{"formula": "Al diffusion along the Σ17 (530)[001] symmetric tilt grain boundary in bcc Mo", "xc": "r²SCAN", "remark": "this method missed its lab check; may depend on the cell's width", "activation energy in the easiest direction minus the bulk's [eV]": -1.94, "activation energy in the easiest direction minus the bulk's, plus the segregation energy [eV]": -2.09}